First-principles data

crystal  system  theory  remark  net spin on the atom (in its Voronoi cell) [electrons]
ferroelectric orthorhombic HfO₂  F(O)-V(O) complex, charge 0, spin 1/2, on the O site with 3 Hf at a mean 2.10 Å and the O site with 4 Hf at a mean 2.18 Å, about C1 symmetry, nucleus: Hf with 6 O at 2.09 to 2.23 Å, 3.33 Å from the atom with the most spin  PBEsol on HSE06 geometries  the electron may be partly the host's own  0.159